Simulation summary

- AcSI in No. 62: r²SCAN theoretical band gap 2.85 eV
- Li3CrO4 in No. 121: r2SCAN+U theoretical least direct gap 0.56 eV
- NaLi2YSb2 in No. 194: HSE06 formation energy -0.84 eV/atom
- elpasolite Cs2NaBiF6: PBE0 theoretical least direct gap 7.36 eV, density 5.14 g/cm³, energy above competing phases -14 meV/atom
- TiCl2F2 in No. 12: r2SCAN+rVV10 formation energy -2.79 eV/atom
- SnIr4Te7 in No. 146: optB86b-vdW density 10.83 g/cm³, energy above competing phases 19 meV/atom, states at Fermi level 0.57 per eV per atom
- Sr2TaMoO6 in No. 14: r²SCAN volume 13.0 Å³/atom
- ReF4 in No. 12: r²SCAN largest atomic moment 1.25 μB, magnetisation 0.00 T, lead of parallel spins over the best other order -120 meV per magnetic atom